| formula | symmetry | functional | result |
|---|---|---|---|
| Bi4As3Te | Pm | r²SCAN+rVV10 | atomic volume 29.2 Å³ per atom |
| GdHSe | P-6m2 | r2SCAN | 5d-projected electron count per Gd site in the occupied bands 2.0; 4f-projected electron count per Gd site in the occupied bands 7.1; Gd 4f-band center vs. VBM (occupied states) -4.38 eV; 1s-projected electron count per H site in the occupied bands 1.2; H 1s-band center vs. VBM (occupied states) -2.96 eV; 4p-projected electron count per Se site in the occupied bands 4.6 |
| GaZn₃AgS₅ | P1 | r2SCAN | me* at 4° from a 0.19 m_e; conduction-band effective mass 5° off the ac-plane normal 0.22 m_e; electron mass parallel to the c-axis 0.22 m_e |
| TaGdBa₂O₆ | C2/m | r²SCAN shifted to the HSE06 gap | direct-transition absorption onset at α = 1 × 10⁴ cm⁻¹ 5.12 eV; theoretical absorption edge offset above Eg 0.11 eV; direct-transition absorption onset at α = 10 × 10⁴ cm⁻¹ 5.81 eV; α_dir(589 nm) 0.00 per μm; ideal PCE at 0.5 μm absorber thickness (direct transitions only) 0.0 % |
| ZrTeS | R3m | r²SCAN+rVV10 | unscreened plasma frequency 0.58 eV; rms electron group velocity at EF 2.54 ×10⁵ m/s; electrical resistivity times electron MFP 422 ×10⁻¹⁶ Ω m²; ħω_p,min 0.24 eV; max. plasma freq. 0.69 eV; best-axis ρλ 312 ×10⁻¹⁶ Ω m² |
| GaPd₇Te₂ | I4/mmm | r2SCAN | bulk modulus 132 GPa |
| InBaSiH | P3m1 | r2SCAN | minimum indium–hydrogen bond distance d_min 1.96 angstrom; minimum barium–hydrogen bond distance d_min 2.65 angstrom; minimum indium–silicon bond distance d_min 2.65 angstrom |
| ordered CuTe₀.₇₅S₀.₂₅ | Pmn2₁ | r2SCAN | theoretical band gap Eg 0.00 eV |
| CuGe2Se4 | P-42m | r²SCAN+rVV10 | imaginary part of the interband dielectric function at 0.5 eV 2.3; imaginary part of the interband dielectric function at 0.75 eV 1.6; imaginary part of the interband dielectric function at 1 eV 1.1; imaginary part of the interband dielectric function at 1.25 eV 4.8; imaginary part of the interband dielectric function at 1.5 eV 5.7; imaginary part of the interband dielectric function at 2 eV 5.2 |
| Al₂Ru₃Nb | P4/mmm | r2SCAN | magnitude of CQ(Al) 1.31 MHz; highest NQR transition frequency for Al 0.394 MHz |
| ScCdLiF₆ | P-31c | r2SCAN | effective mass of electrons 0.73 m_e |
| AuCu₅Ge₂ | I4/mmm | r2SCAN | R(450 nm) 47 %; R(550 nm) 59 %; R(633 nm) 82 %; R(650 nm) 84 % |
| Cr₂P₅O₁₆ | P2/c | r²SCAN+U | B/G ratio 1.06; longitudinal sound velocity 6.11 km/s; shear wave velocity 3.95 km/s; average acoustic velocity 4.34 km/s; Debye temperature 543 K; minimal lattice thermal conductivity (k_min) 1.4 W/(m·K) |
| GaZn₂Ag₃ | Cmcm | r2SCAN | E_form 0.05 eV per atom |
| SnLa₄SbO | Cmcm | r²SCAN+rVV10 | electronic density of states at the Fermi level N(EF) 0.57 per eV per atom |
| CeTl₅Se₄ | C2/m | r²SCAN+rVV10 | electronic density of states at the Fermi level N(EF) 0.24 per eV per atom |
| SrSn3Sb4 | Pnma | r²SCAN+rVV10 | unscreened plasma frequency 0.50 eV; rms electron group velocity at EF 3.54 ×10⁵ m/s; electrical resistivity times electron MFP 765 ×10⁻¹⁶ Ω m²; ħω_p,min 0.34 eV; max. plasma freq. 0.58 eV; best-axis ρλ 579 ×10⁻¹⁶ Ω m² |
| InAuAg₂Ba | Imm2 | r2SCAN | 44 component of the elastic stiffness tensor in Voigt notation 21.2 GPa; 55 component of the elastic stiffness tensor in Voigt notation 21.7 GPa; 66 component of the elastic stiffness tensor in Voigt notation 10.9 GPa |
| Tl2Sn3Te4 | C2/m | HSE06 | theoretical band gap Eg 0.13 eV |
| VPd12Te3 | P4/mmm | r2SCAN | 3d-projected electron count per V site in the occupied bands 3.6; normalized first moment of the occupied V 3d projected density of states about EF -1.90 eV; 4d-projected electron count per Pd site in the occupied bands 9.3; normalized first moment of the occupied Pd 4d projected density of states about EF -2.70 eV; 5s-projected electron count per Te site in the occupied bands 1.8; normalized first moment of the occupied Te 5s projected density of states about EF -12.32 eV |
| MoW₂V | F-43m | r2SCAN | electronic density of states at the Fermi level N(EF) 0.43 per eV per atom |
| Sr2Hf3O8 | C2/m | r²SCAN+SOC | valence-band spin splitting Δv 0.00 meV; valence-band spin-splitting coefficient α 0.00 eV Å; conduction band spin-splitting energy 0.00 meV; coefficient α of the linear-in-k spin splitting in the conduction band 0.00 eV Å |
| Ru₃TaSc₂ | P4/mmm | r2SCAN | Vzz(Sc) 0.01 ×10²¹ V/m²; Vzz(Ta) 1.35 ×10²¹ V/m²; Ta-site field-gradient asymmetry parameter 0.00; magnitude of CQ(Ta) 103 MHz; highest NQR transition frequency for Ta 22.1 MHz |
| Rh₂MgSc | P4/mmm | r2SCAN | magnitude of CQ(Mg) 0.285 MHz; highest NQR transition frequency for Mg 0.086 MHz; Vzz(Rh) -5.96 ×10²¹ V/m²; Rh-site field-gradient asymmetry parameter 0.85 |
| CrY₃Na₄S₈ | R-3m | r2SCAN | mean Cr spin magnetic moment including the spin polarization it induces 3 Bohr magnetons |
| C₁₂H₁₈O₂S | P-1 | r²SCAN+rVV10 | minimum hydrogen–oxygen bond distance d_min 0.98 angstrom; minimum carbon–hydrogen bond distance d_min 1.09 angstrom; shortest C–C distance 1.33 angstrom; minimum carbon–oxygen bond distance d_min 1.41 angstrom; minimum carbon–sulfur bond distance d_min 1.80 angstrom |
| SrPdZn | Pnma | r2SCAN | R(450 nm) 52 %; R(550 nm) 63 %; R(633 nm) 59 %; R(650 nm) 58 % |
| Rh₃MnLa₂Sb₄ | P-4m2 | r2SCAN | Vzz(La) 2.19 ×10²¹ V/m²; La-site field-gradient asymmetry parameter 0.71; magnitude of CQ(La) 10.9 MHz; highest NQR transition frequency for La 2.21 MHz; Vzz(Mn) -0.21 ×10²¹ V/m²; Mn-site field-gradient asymmetry parameter 0.00 |
| AgKSe | P4/nmm | r²SCAN+SOC | valence-band spin splitting Δv 0.00 meV; valence-band spin-splitting coefficient α 0.00 eV Å; conduction band spin-splitting energy 0.00 meV; coefficient α of the linear-in-k spin splitting in the conduction band 0.00 eV Å |
| Li3PrAs2 | P-3m1 | r2SCAN | atomic volume 18.8 Å³ per atom |
| PuRhMgO₆ | P-31c | r2SCAN | modulus of the Pu atomic spin moment with SO coupling 1.16 Bohr magnetons |
| Cu₃Sc₃Ge₂Si | P-62m | r2SCAN | R(450 nm) 45 %; R(550 nm) 48 %; R(633 nm) 48 %; R(650 nm) 49 % |